DFT results

ordered Cd$_{0.25}$Zn$_{0.75}$Se [R3m, No. 160], +2.4% (11-20) biaxial strain
functional: r2SCAN+D3(BJ)
strain energy E$_s$: 9.633 meV per atom
mean in-plane stress σ$_∥$ (positive = tensile): 2.670 GPa

SrIrGe$_3$ [I4mm, No. 107]
functional: r²SCAN
phonon-limited in-plane resistivity ρ$_{ab}$ at 300 K: 32.61 μΩ cm
ρ$_c$ (phonon-limited, 300 K): 21.44 μΩ cm
electron-phonon coupling constant λ: 0.425
electron MFP at 300 K: 8.136 nm